Simulation summary

RPBE//rev-vdW-DF2 gives OH adsorbed on Ir(111) precovered with 1.9 acac per nm² (1.61 nm² cell, acac: acetylacetonate) (remark: the same calculation in rev-vdW-DF2 missed its lab check on clean surfaces; the clean surface's cell may differ in width) a change in adsorption energy relative to the clean surface (positive = weaker binding) of -0.13 eV. r2SCAN+rVV10//rev-vdW-DF2 gives MoCl5 on NH-precovered Mo(321) (10.8 NH/nm²) (supercell area of 1.11 nm²) (remark: the same calculation in rev-vdW-DF2 missed its lab check on clean surfaces; the layer rearranges into a higher form than its reference, and a lower one may exist; an adsorbed state may be short-lived; it may split as it lands) a change in adsorption energy relative to the clean surface (positive = weaker binding) of 3.35 eV.